Computed values

| crystal | symmetry | system | theory | remark | result |
|---|---|---|---|---|---|
| NiS<sub>2</sub> (nickel disulfide) | - | (100)-cut slab, about 9 Å thick, with Te for the outermost S | DFT (PBEsol) | - | electron work function 4.39 eV |
| Pb<sub>5</sub>SSe<sub>2</sub>Te<sub>2</sub> | Immm, #71 | (001) face, 11.0 Å film | hybrid DFT (HSE06) | - | calculated bandgap energy 0.56 eV |
| Y<sub>2</sub>CuS<sub>2</sub>Te<sub>2</sub>O<sub>14</sub> | P-1, #2 | Se-on-S substitution, 1 in 6 | DFT (PBEsol) | doubtful: two programs disagree under PBEsol | total spin magnetic moment of the cell 3 μB |
| HfTiNbN<sub>3</sub> | P3m1, #156 | S-on-N substitution (next to 3 Hf and 3 Nb), 1 in 27 | DFT (r2SCAN) | - | cell parameter a 3.135 Å; c-axis lattice parameter 7.648 Å; average nearest-neighbor distance at the 6-coordinate dopant site 2.460 Å; change in cell volume per atom 1.971 % |